DFT results

Calculations on a free-standing (-101) slab of monoclinic (P21/c) Hf₀.₅Zr₀.₅O₂ with 8 cation layers (hafnium and zirconium occupying alternate planes, 2 H₂O added to each face of the 35 Å² cell) with r2SCAN+rVV10 (remark: not checked against measurements) yield a mean metal–ligand bond length of surface H₂O species attached to 1 metal centre of 2.29 Å and a mean Bader charge qB of surface H₂O ligands bound to 1 metal centre of 0.01 e.